Calculations on a neutral Sn monovacancy (V_Sn) in zinc-blende SnC (Sn-rich environment, 32 atoms per supercell) with SevenNet-l3i5 (machine-learned potential) yield a formation energy of 6.22 eV.